DFT results

DFT-HSE06 run on 4H-SiC [P6_3mc, hexagonal], Ni_Si center, 4H polytype, hexagonal (h) Si site, charge -2, 2 unpaired electrons (remark: from a small supercell, whose images affect the defect strongly) finished: smallest eigenvalue of the on-site force-constant matrix of Ni = 12.6 eV/Å², Ni self-force constant in the principal direction of intermediate stiffness = 14.2 eV/Å², on-site spring constant k_max of nickel in the direction of greatest stiffness = 14.2 eV/Å²